Simulation summary

Nb6MoCr [I4/mmm], (100) surface, 11.3 Å film | HSE06 (remark: doubtful: the cells may be in different spin or electronic states, so their differences needn't come from the stated change) | DOS near EF (about ±0.2 eV): 0.821 states/eV per atom
MoRh2Co [I4/mmm, tetragonal], neutral vacant Rh site, 32-atom cell | r2SCAN | average outward movement of the atoms coordinating the defect site: -0.035 Å | maximum host-atom displacement: 0.056 Å
MoPt3Cu2 (101) surface [P4/mmm, tetragonal], 5.3 Å film | optB88-vdW (remark: doubtful: it includes the strain energy of another functional's geometry) | surface formation energy: 2.1 J/m2
ScZr2N3 [P-3m1], (10-10) surface, 8.3 Å film | HSE06 (remark: doubtful: it includes the strain energy of another functional's geometry) | surface formation energy: 3.1 J/m2
Ca3Ir2Zn3 (001) surface [Cmcm, orthorhombic], 14.8 Å film | LDA (remark: doubtful: it includes the strain energy of another functional's geometry) | surface formation energy: 1.3 J/m2
Rb2InGaAs2O [Cm] | PBEsol | polycrystalline shear wave velocity: 2.006 km/s | θD from elastic constants: 224.6 K
InAl5P4Sb2 [P1], Te substituting for P (site 2 of 4), 1 in 12 | HSE06 | theoretical maximum bandgap in the neighbourhood of the Fermi energy: 1.170 eV | theoretical HOMO-LUMO energy gap ΔEHL: 0.000 eV
YWN3 (100) surface [Ama2, orthorhombic], 3.7 Å film | HSE06 | theoretical minimum direct band gap: 2.445 eV